Calculations on SnHf2SiO8 (space group C2/m) with DFT-r2SCAN yield a me* of 0.42 m_0. Calculations on Al3As2P (space group Imm2) with DFT-r2SCAN (remark: doubtful) yield a me* of 0.32 m_0. Calculations on RbCsAg2Au2P2 (space group C2) with r²SCAN+D3(BJ)-ATM (remark: doubtful) yield a me* of 0.36 m_0. Calculations on ScPdP (space group F-43m) with DFT-r2SCAN yield a me* of 1.00 m_0. Calculations on ZrGeO4 (space group I41md) with MS1 yield a me* of 0.38 m_0. With DFT-PBEsol, we obtain for CaMg2N2O8 (space group P-3) a me* of 0.56 m_0. Calculations on Rb3Cu2I5 (space group Immm) with DFT-PBEsol yield a me* of 0.38 m_0. With mBJ, we obtain for SrSiF (space group R-3m) a me* of 0.34 m_0. With DFT (LDA), we obtain for KLaO2 (space group P63/mmc) (remark: doubtful) a me* of 0.51 m_0. Calculations on RbCdIrH6 (space group F-43m) with BLYP+D3(BJ)+SOC yield a me* of 1.07 m_0. Calculations on TiP2S6 (space group R3) with rVV10 yield a me* of 1.71 m_0. With optPBE-vdW, we obtain for Rb2AgZrOF5 (space group I4mm) a me* of 0.57 m_0. With DFT (LDA), we obtain for TiSi5C6 (space group P3m1) a me* of 0.49 m_0. Calculations on CsLiGeF6 (space group P312) with BEEF-vdW yield a me* of 0.68 m_0. With HLE17, we obtain for Zn4Sb2IBr (space group I-4) a me* of 0.15 m_0. With r²SCAN+rVV10, we obtain for AlIn3O6 (space group R3) a me* of 0.24 m_0.